When LiUSb₂ in P4/nmm, tetragonal is calculated with r2SCAN+rVV10, the volume is 24.7 Å³ per atom.